Calculated properties

[rev-vdW-DF2] clean RuAl(110) surface, ordered monolayer of the sulfonic acid C6H6O3S (R-SO3H → RSO3* + ½ H2, R = phenyl), coverage 3.99 molecules nm⁻², 2 per surface cell (remark: this kind of calculation missed its lab check; r2SCAN+rVV10's magnetism here may be an artefact; such changes were mostly too negative): work function difference (coated minus uncoated) = -2.46 eV
[r2SCAN+rVV10] rock salt AlN with Be on 16.7% of the cation sites and Ti on 16.7% of the cation sites, stress-free, one quasi-random Al32Be8Ti8N48 cell (remark: this method missed its lab check): energy difference from the wurtzite phase, E − E_wurtzite = 222.8 meV per formula unit
[LAK on r2SCAN geometries] amorphous InGaZnO4 (a-InGaZnO4), O atom (bonded to 1 In and 2 Ga; 2.86 Å from the defect) at an O vacancy with one H 2.3 Å away (charge -1; as H on metal; the missing O was bonded to 1 In and 2 Ga; the metals nearest to the vacant site are Ga at 1.5 Å, Zn at 1.6 Å, Zn at 2.3 Å, Ga at 2.5 Å and Ga at 3.0 Å) (remark: such values missed their lab check; a learned potential made the glass; metals trap two of the electrons, and in HSE06 such forms are almost never as stable as charge +1): ¹⁷O quadrupolar coupling constant C_Q = 5.81 MHz
[optB88-vdW//rev-vdW-DF2] Mo(CH2CHCH2)Cp(CO)2 adsorbed on Mo(321) precovered with 10.8 O per nm², slab area 1.67 × 10⁻¹⁴ cm² per cell (remark: the same calculation in rev-vdW-DF2 missed its lab check on clean surfaces; an adsorbed state may be short-lived; it may split as it lands; an adsorbate's ring lies on the surface, and has nearly left its metal; it binds differently on the clean surface): coverage-induced change in adsorption energy from the clean surface (positive if weaker) = 4.11 eV
[transition-state theory on PBEsol with r2SCAN+rVV10's prefactor] one Ag adatom at the A step of Au(111), the step with a square microfacet (remark: the same calculation in r2SCAN+rVV10 missed its lab check on barriers): terrace diffusion hop rate per path at 25 °C = 1.7e+10 s⁻¹, terrace diffusion hop rate per path at 100 °C = 4.1e+10 s⁻¹
[HSE06] As vacancy near the interface of pseudomorphic In0.5Al0.5As on In0.5Ga0.5As(001), 5.1 Å into In0.5Al0.5As from interface 1, local environment 2 Al + 2 In (remark: one site in one model; one charge is only metastable; the defect moves or rebonds away from this site; not converged with the cell's size; this method missed its lab check; includes rebonding): ΔQ = (Σ m_i ΔR_i²)^½ between charge states -1 and -3 = 19.0 amu^½ Å
[rev-vdW-DF2] the reaction SiH2Cl2* → SiH2Cl* + Cl* on Si-terminated CoSi2(111) precovered with 1.8 PF3 per nm², 1.12 nm² cell (remark: not checked against measurements): reaction energy for separately adsorbed reactants and products = -0.57 eV
[harmonic transition-state theory on rev-vdW-DF2] the reaction HCHO* → CH2* + O* on Ru(0001) precovered with 5.9 Cl per nm², 1.02 nm² cell (remark: this method missed its lab check on clean surfaces' barriers): log10(k_f/s⁻¹) at 200 °C = 3.4, log10(k_f/s⁻¹) at 300 °C = 5.1, log10(k_f/s⁻¹) at 400 °C = 6.4, log10 of the site-normalized backward rate constant in s⁻¹ at unit coverages, 300 °C = -3.4
[RPBE on r2SCAN geometries] hafnium diboride in P6/mmm, No. 191, Zr diffusion via vacancies, occupying the Hf lattice site, associated with a missing Hf atom (remark: not checked against measurements; may not be converged with the cell's size): impurity–vacancy binding energy (positive if attractive) = -0.01 eV
[r2SCAN] 4H-silicon carbide, C antisite on the Si site paired with a C antisite on the Si site (C_Si–C_Si), lowest-energy structure taken separately for each charge (remark: the pair may not be bound; not checked against measurements): (+1/0) charge transition level above the VBM = 0.02 eV, ∂(ε(+1/0) − E_VBM)/∂P = -25 meV/GPa, d[E_C − ε(+1/0)]/dP = 27 meV/GPa
[HSE06] Ge4SeS3 in P-1, No. 2, Ge-site Ir (Ir_Ge), ordered alloy, Wyckoff 2i, site coordination 2 S + 1 Se, d_avg = 2.48 Å (remark: a charge may not be stable): FWHM at 300 K of the luminescence from electron capture by a centre of charge 0 = 0.32 eV
[HSE06] B1 magnesium oxide, Mg-site Pd (Pd_Mg), neutral charge state, spin magnetic moment 2 μ_B: Pd–O distance to the 6 nearest O neighbors = 2.19 Å, longitudinal force constant Φ_L(Pd–O) for the 6 O atoms nearest to Pd = 5.5 eV/Å²
[RPBE on r2SCAN geometries] additional silicon atom in the amorphous Ta39Al14N47 matrix, seeded in the largest open-volume sites and relaxed, site-averaged (remark: not checked against measurements; a learned potential made the glass): dissolution energy relative to bulk Si = 1.61 eV
[HSE06 on r2SCAN geometries] amorphous In-Zn mixed oxide with a molar In-to-Zn ratio of 5:1, In atom (with a share of the trapped electrons; neighbours O at 2.19, 2.25, 2.26 and 2.29 Å; nearest metal In at 2.95 Å; 4.56 Å from the defect) at an O vacancy holding one H (charge -1; as H on metal; the missing O was bonded to 3 In; nearest metals In at 1.8 Å, In at 2.1 Å, In at 2.4 Å, In at 3.4 Å and In at 3.6 Å) (remark: such values missed their lab check, which had only other elements; a learned potential made the glass; it may ionize in a larger cell; metals trap two of the electrons, and in HSE06 such forms are almost never as stable as charge +1): ¹¹⁵In quadrupolar coupling constant C_Q = -237 MHz, asymmetry parameter of the nuclear quadrupole interaction = 0.20
[r2SCAN-D4/SMD//B3LYP-D4] HF-mediated Ga–P bond scission in the GaP model cluster Ga(OH)2(H2O)-PH2 in water, with 4 extra explicit water molecules and 1 M etchant, route where the new group first attaches to the metal (remark: this method missed its lab check; includes the metal's uptake of water; the metal may hold too few waters): ΔG_INT1 vs. separate reactants (bond unbroken, no new ligand other than H2O on the metal, 25 °C) = -7.7 kJ/mol
[HSE06 ΔSCF on r2SCAN+rVV10 geometries] amorphous Al2O3 surface at a coverage of 7.2 OH per nm², Mo atom (in C12H31MoN4; bonded to 4 N, and to O of the surface) of reacted Mo(NtBu)2(NMe2)2 (turned into C12H31MoN4 (with H from the slab, on O)), surface coverage 0.45 nm⁻² (remark: its lab check passed, but had no case like this; one small patch, and a learned potential made the glass; the surface is metastable, as it has a lower form; its calibration, in a metal, may not carry over; other products may be lower; less sure for a transition metal in a compound): Mo 3d5/2 core ionization energy (relative to the vacuum level of the surface with no adsorbate, calibrated using one experimental peak) = 236.56 eV